DFT results

YTaSe2Te2 in P-6m2; HSE06 hybrid DFT; theoretical E_gap: 0.00 eV
scheelite SrWO4, biaxially strained by -4.5% in the (001) plane; DFT (PBEsol); theoretical minimum direct band gap: 4.472 eV
HfZr3O8 in Cmmm, at 4 GPa; HSE06@PBE; theoretical minimum direct band gap: 5.490 eV
Cs3BiSbBr9 in P3m1, #156, ε_[1-100] = +1.2%, uniaxial; DFT (PBE); electron band mass: 0.45 m₀